crystal; symmetry; case; theory; remark; result
ordered Ba₀.₂Ca₀.₈Te; C2/m, monoclinic; -; MACE-MPA-0 (machine-learned potential); -; E_f -1.69 eV per atom
ordered BeSn₀.₅Ge₀.₅BiAs; C2, monoclinic; -; DFT-LDA; -; average DOS within approximately ±0.2 eV of the Fermi level 0.050 states/eV per atom
KNa3H2O2Cl2; Pm; -; r²SCAN; -; "one-third of the trace of the high-frequency dielectric tensor 2.351; isotropically averaged refractive index n(λ → ∞) 1.533"
HfPtNi₂; P4/mmm, tetragonal; -; GGA-PBEsol; -; "elastic tensor component C13 159.4 GPa; elastic tensor component C33 310.0 GPa; elastic tensor component C44 128.8 GPa; Poisson's ratio (Voigt–Reuss–Hill average) 0.299; v_L (polycrystal) 4.890 km s⁻¹; transverse wave speed c_T in a polycrystalline solid 2.619 km s⁻¹"
sodium bismuth sulfide (NaBiS₂); R-3m, rhombohedral; -; r²SCAN; -; volume 30.5 Å^3/atom
CdLa₂SiO₆; R-3, rhombohedral; -; r²SCAN; -; ε(0) 25.6
Fe2BiSbO8; Immm; -; PBEsol+DMFT; not the ground state; "highest long-lived on-site d-electron moment in the paramagnetic (PM) phase 4.695 μB; highest instantaneous on-site magnetic moment of the d electrons 4.725 μB"
MgZn5GeO8; Immm; -; r²SCAN; -; conduction-band effective mass 0.27 mₑ
cadmium germanium nitride (CdGeN₂); I-42d, tetragonal; -; r²SCAN; -; volume 13.1 Å^3/atom
BiCrO3; R-3c; -; r²SCAN; not the ground state; E_f -1.80 eV per atom
Ga₂Te₂Se; Cm, monoclinic; -; PET-OMAD-S+D3(BJ) (machine-learned potential); -; volume 26.5 Å^3/atom
ordered Mg₀.₅Cd₀.₂₅Zn₀.₂₅S; Amm2, orthorhombic; -; GGA-PBEsol; -; "frequency of the lowest Γ-point optical mode (negative values denote imaginary frequencies) 48.03 1/cm; one-third of the trace of the high-frequency dielectric tensor 5.079; direction-averaged lattice contribution to the thermal conductivity at 300 K 9.044 W/(m K); mean κ_lat of the monoisotopic crystal at T = 300 K 9.326 W/(m K); isotropically averaged refractive index n(λ → ∞) 2.254"
Na₂ThBr₃Cl₃; P31m, trigonal; -; DFT-LDA; -; volume 28.4 Å^3/atom
Hf₂Si₃C₅; Imm2, orthorhombic; -; PET-OMat-S (machine-learned potential); -; volume 11.4 Å^3/atom
Ga₂SiTe; I-42d, tetragonal; +2% [001] uniaxial strain; DFT-LDA; -; theoretical direct gap E_g,dir 0.643 eV
Sn7S5Se2; R-3m; on the lattice of Pb7S5Se2; PET-OMAD-S (machine-learned potential); without LO-TO splitting; highest optical phonon frequency at Γ 193 1/cm
tetragonal lanthanum vanadate; -; +3% [001] uniaxial strain; GGA-PBEsol; -; "frequency of the lowest Γ-point optical mode (negative values denote imaginary frequencies) 86.63 1/cm; direction-averaged lattice contribution to the thermal conductivity at 300 K 6.188 W/(m K); κ_lat ⊥ c at 300 K 5.641 W/(m K); κ_L along the c axis at 300 K 7.282 W/(m K); mean κ_lat of the monoisotopic crystal at T = 300 K 6.193 W/(m K)"
HfThBr₈; I-4m2, tetragonal; -; r²SCAN; -; volume 30.3 Å^3/atom
BaTiAs₂O₈; C2/m, monoclinic; -; r²SCAN; -; ε(0) 16.7
PdAg₅; Cmmm, orthorhombic; biaxial ε_∥ = +0.8%, (100) plane; PET-MAD-S 1.6 (machine-learned potential); without LO-TO splitting; highest optical phonon frequency at Γ 162 1/cm
Mg₂LaTaO₆; R-3, rhombohedral; -; HSE; -; theoretical energy band gap 5.95 eV
CuSi₂P₃; Imm2, orthorhombic; -; vdW-DF-cx; -; E_f -0.18 eV per atom
HfTi2Cu3; P-3m1; on the lattice of HfTi2Zn3; r²SCAN; -; theoretical energy band gap 0.00 eV
ordered Zr₁.₅Ti₀.₅Pd; Amm2, orthorhombic; -; GGA-PBEsol; -; theoretical energy band gap 0.00 eV